Simulation summary

When LaPdGe2Si(100) surface [I4mm] (6.7-Å-thick slab) is calculated with DFT (r2SCAN), the surface energy σ is 0.93 J m-2.
We ran hybrid DFT (HSE06) on the (11-20) surface of Sc4Cu2ZnAl [R-3m] (7.0 Å film) (remark: doubtful: it includes the strain energy of another functional's geometry) and found that its surface energy σ is 1.40 J m-2.
We ran SOGGA on SrV3O8(110) surface [C2/m] (4.7-Å-thick slab) (remark: doubtful: it includes the strain energy of another functional's geometry) and found that its surface energy σ is 0.40 J m-2.
When TiPdNiSn(110) surface [F-43m] (6.6-Å-thick slab) is calculated with DFT (PBEsol), the surface energy σ is 1.51 J m-2.
We ran r2SCAN+D3(BJ)-ATM+SOC on the (110) surface of Nb3W4Mo [P4mm] (9.0 Å film) (remark: doubtful: it includes the strain energy of another functional's geometry) and found that its surface energy σ is 3.22 J m-2.
We ran LAK on CoPTe(010) surface [Pca2_1] (11.6-Å-thick slab) (remark: doubtful: it includes the strain energy of another functional's geometry) and found that its surface energy σ is 0.39 J m-2.
When Mg4GaSn5(110) surface [P4/mmm] (9.4-Å-thick slab) is calculated with BEEF-vdW (remark: doubtful: it includes the strain energy of another functional's geometry), the surface energy σ is 0.43 J m-2.
As measured, Co (Fm-3m) has a mean surface energy of 2.282 J/m² (high temperature, near melting point). When Co(0001) surface [P6/mmm] (4.0-Å-thick slab) is calculated with DFT (r2SCAN), the surface energy σ is 2.79 J m-2.
We ran DFT (LDA) on Y6Ga2Al(10-10) surface [P-62m] (20.2-Å-thick slab) (remark: doubtful: it includes the strain energy of another functional's geometry) and found that its surface energy σ is 1.12 J m-2.
When V2Co2Zn(100) surface [P4/mbm] (10.1-Å-thick slab) is calculated with DFT (PBEsol), the surface energy σ is 2.87 J m-2.
We ran MACE-MPA-0 (machine-learned potential) on BaBi2O6(11-20) surface [P-31m] (11.2-Å-thick slab) and found that its surface energy σ is 0.75 J m-2.
We ran hybrid DFT (HSE06) on K6O2Se(11-20) surface [P-31m] (6.9-Å-thick slab) and found that its surface energy σ is 0.23 J m-2.
When Sc3Pt2Ga3(10-10) surface [P-62m] (6.1-Å-thick slab) is calculated with MACE-MPA-0 (machine-learned potential), the surface energy σ is 1.41 J m-2.
When WC-type ZrSe(11-20) surface (15.9-Å-thick slab) is calculated with DFT (r2SCAN), the surface energy σ is 1.54 J m-2.
We ran PET-OMAD-S (machine-learned potential) on Pd5Zn2Si(100) surface [Pbam] (8.1-Å-thick slab) and found that its surface energy σ is 1.57 J m-2.
When ordered YTe0.5S0.5(11-20) surface [R3m] (9.9-Å-thick slab) is calculated with MS-PBEl (remark: doubtful: it includes the strain energy of another functional's geometry), the surface energy σ is 0.92 J m-2.